DFT results

Within PBEsol against the same structure relaxed again, L21 AuCuZn2 (compare: structure) is found to have an E − E_ref (PBEsol, ref: lower-energy structure in the trial report) of 19 meV per atom.
Within PBEsol against the same structure relaxed again, rocksalt SSc (compare: structure) is found to have an E − E_ref (PBEsol, ref: lower-energy structure in the trial report) of 19 meV per atom.